With PBEsol, we obtain for C diffusion along the Σ5 (210)[001] symmetric tilt grain boundary in bcc Nb (remark: the same calculation in r2SCAN missed its lab check) a relative stability of substitutional C (energy above the lowest-energy C state there) of 1.34 eV and a ΔE(C_i) relative to the most stable C state there of 0.00 eV.